DFT results

rev-vdW-DF2 predicts that the surface step Al(N(CH<sub>3</sub>)<sub>2</sub>)2* + CuI* → Al(N(CH<sub>3</sub>)<sub>2</sub>)2I* + Cu* at θ-CuAl<sub>2</sub> (101), Al/Cu termination (remark: the surface itself rearranges) has a Cu–I distance in the transition state, breaking bond of 2.75 angstrom, an Al···I distance in the TS geometry (bond making) of 3.20 angstrom, a transition-state imaginary-mode wavenumber with immobile slab atoms, sign dropped of 28 1/cm, a net Bader charge of the adsorbate at the transition state of -1.11 e and a zero-point energy correction to the forward activation energy of 0.00 eV.